{"compound": "CsGeBrI2", "space_group": "#1", "system": "Cl-for-I substitution, 1 in every 14 substituted", "method": "HISS", "calculated widest gap near the Fermi level [eV]": 1.879, "calculated gap between filled and empty levels [eV]": 1.879}
{"compound": "tetragonal yttrium disilicide", "system": "Gd-for-Y substitution, 1 in every 10 substituted", "method": "HSE12s", "density of states within about 0.4 eV of the Fermi level [states/eV per atom]": 0.372, "spin polarisation near the Fermi level [%]": 0.29, "net spin moment of the cell [μB]": 7.12, "largest spin moment on one atom [μB]": 7.145}